First-principles data

1. WRu₂Al₈ (C2/m): GGA-PBEsol DOS near EF (about ±0.4 eV) 0.418 states/eV per atom
2. HfTi2Cu4Si4 (Imm2), +1% biaxial strain in the (010) plane: GGA-PBEsol atomic volume 13.9 Å³ per atom
3. YTaN₂O (Fmmm), constrained to the LaTaN₂O lattice: SCAN (remark: doubtful) conduction-band effective mass 0.42 m_e
4. Rb2O8IBr (I-4m2): r2SCAN meta-GGA (remark: doubtful) average nearest-neighbour interatomic distance 1.907 Å, c-axis lattice parameter 14.00 Å
5. AgCNS (C2/c), under uniaxial strain of -3% in the [100] direction: r2SCAN meta-GGA computed minimum vertical band gap 2.995 eV
6. TlIn₄I₅ (R-3m): WC computed minimum vertical band gap 1.008 eV
7. Zr6CAs (R-3): MS-B86bl heat of formation -0.42 eV atom⁻¹
8. TaWNiAl (F-43m): r2SCAN meta-GGA C44 71.88 GPa, Poisson's ratio from the Hill-averaged bulk and shear moduli 0.349, vL (polycrystal) 4.812 km s⁻¹, vt (polycrystal) 2.319 km s⁻¹, Debye temperature from elastic constants 315.4 K